Calculated properties

## freestanding (001)-oriented Hf0.5Zr0.5O2 thin film 3 cation layers thick, cut from the ferroelectric orthorhombic Pca2_1 phase, c as the polar axis, Hf layers alternating with Zr layers, 26 Å² surface cell with 1 H⁺ bound to the negative side and 1 OH⁻ to the positive side
r2SCAN on r2SCAN+rVV10 geometries results
remark: not checked against measurements; the bare film is only metastable
ΔE_rxn per pair of charges added to the faces (clean-slab reference, H2O consumed, exothermic if negative): -3.368 eV

## clean m-HfO2(-111), I atom (bonded to Hf, and to Hf of the surface; I-Hf 2.95 Å, I-surface Hf 3.03 Å) of intact adsorbed HfI4, adsorbate coverage of 0.76 per nm²
HSE06 ΔSCF on r2SCAN+rVV10 geometries results
remark: its lab check passed, but had no case like this
I 3d5/2 binding energy (referenced to the vacuum level of the adsorbate-free surface, calibrated to one measured line): 624.58 eV

## Ta2C (P-3m1), Pt dopant on a Ta site, chemical potentials bounded by the elemental phases or spontaneous vacancy formation, competing compounds not considered
optB86b-vdW on r2SCAN geometries results
remark: not checked against measurements
solution energy of Pt under Ta-rich conditions, relative to bulk Pt: 2.14 eV
solution energy of Pt under C-rich conditions, relative to bulk Pt: 1.15 eV

## In-Ga-Zn oxide (amorphous, 10:1:1 metal atomic ratio), In atom (bonded to 6 O; 3.16 Å from the defect) at interstitial H (charge -1; as a hydroxyl; nearest metals Ga at 2.4 Å, In at 2.6 Å, In at 2.7 Å, In at 2.7 Å and In at 3.2 Å)
r2SCAN meta-GGA results
remark: not checked against measurements; a learned potential made the glass; metals trap two of the electrons, and in HSE06 such forms are almost never as stable as charge +1; includes a lasting rearrangement of the glass; without the cell's charged background, about 0.2 eV higher per unit of positive charge; with the core hole its sign may differ
In 1s BE shift (initial state only) vs. mean In BE of the defect-free film: 0.40 eV
initial-state chemical shift of the In 1s XPS binding energy from the same atom's defect-free value: 0.29 eV

## Ti-on-W substitutional defect in suspended monolayer 2H-WS2 subjected to 2% equibiaxial tension
HSE06 hybrid DFT results
remark: a charge is only barely stable
charge state with the lowest formation energy at midgap EF: -1 e
most positive stable charge state: 0.00 e
most negative thermodynamically stable charge: -2 e

## an O vacancy near the interface of HfO2 on GaN(0001), 3.0 Å into the amorphous HfO2 from interface 1, the Ga face, (0001), of GaN against HfO2, at a site bonded to 3 Hf
TASK results
remark: one site in one model; one charge is only metastable; the glass itself may hold the carrier; includes a wider rearrangement of the stack; the defect moves or rebonds away from this site; the same calculation in HSE06 missed its lab check
trap energy ET − EV for the +1/0 transition, with respect to the GaN valence band: 3.70 eV

## H2O + Si(OH)3(SiH(SiH3)2) → Si(OH)4 + SiH2(SiH3)2 (in water), undissociated species, c = 1 mol/L, pure H2O as implicit solvent only
DLPNO-CCSD(T)/CBS//B3LYP-D4 plus ωB97M-V/SMD solvation results
remark: checked against only a few measurements
ΔG of reaction (25 °C): -117.4 kJ mol⁻¹

## reaction Ni(iPr-dad)2(g) + SiH3Cl(g) → NiSi(s) + 2 iPr-dad(g) + H2(g) + HCl(g), iPr-dad: 1,4-diisopropyl-1,4-diazabutadiene
RPBE//rev-vdW-DF2 results
remark: this method missed its lab check, putting depositions too far uphill
ΔEel for the reaction: -0.56 eV
Gibbs reaction energy at 200 °C, all gases at 1 bar each: -2.23 eV
Gibbs reaction energy at 300 °C, all gases at 1 bar each: -2.55 eV
Gibbs reaction energy at 400 °C, all gases at 1 bar each: -2.88 eV